Computed values

DFT-PBEsol run on cubic SnTiO3 (Pm-3m) finished: heat of formation = -2.26 eV per atom
DFT (r2SCAN) run on silver indium silicide Ag6InSi (P4/mmm, no. 123) finished: atomic volume = 17.5 Å³ per atom
DFT-PBEsol run on Ba2Sc4HfZrO12 (Pm) finished: atomic volume = 12.5 Å³ per atom
hybrid DFT (HSE06) run on ZrCuSiAs-type MnLaAsO, pressurized to 4 GPa finished: magnetic moment = 0.00 μB per atom
SCAN run on rubidium gold indium iodide Rb2AuInI6 (Fm-3m, no. 225) (remark: doubtful: it includes the strain energy of another functional's geometry) finished: heat of formation = -1.01 eV per atom
DFT-PBEsol run on Ag2MgSiTe4 (Ama2, no. 40) finished: heat of formation = -0.13 eV per atom
DFT-PBEsol run on intermetallic GdRu4Ga8 (I4/mmm, no. 139) finished: atomic volume = 15.5 Å³ per atom
PET-OMat-S (machine-learned potential) run on InAl7N8 (Cm), -0.8% uniaxial strain along [100] finished: atomic volume = 11.2 Å³ per atom
PET-OMat-S (machine-learned potential) run on Sr3Ni2O5 (Immm), -2.4% biaxial strain in the (100) plane finished: atomic volume = 13.8 Å³ per atom
DFT (LDA) run on boron monophosphide (P-6m2, no. 187), ε_biax = -2% in the (0001) plane finished: elastic strain energy = 22.86 meV atom⁻¹, mean in-plane stress σ∥ (positive = tensile) = -12.24 GPa
DFT-PBE run on intermetallic LiPtIn2 (Fm-3m, no. 225) finished: elastic stiffness constant C44 = 51.11 GPa, polycrystalline Poisson's ratio ν (Hill average) = 0.341, longitudinal acoustic velocity (polycrystalline average) = 3.522 km/s, transverse elastic wave velocity in the polycrystal = 1.731 km/s, θD from the mean sound velocity = 220.5 K
DFT (LDA) run on Na3HfF8 (Cmcm) (remark: doubtful: it includes the strain energy of another functional's geometry) finished: heat of formation = -3.15 eV per atom